Calculations on K8Hg2In5VTe16 (I-4m2) with r2SCAN+rVV10 yield a net magnetic moment of 0.00 μB/atom.